According to SCAN, monoclinic YWN$_3$ (P2$_1$/m) has a calculated direct gap E$_g$,dir of 1.634 eV.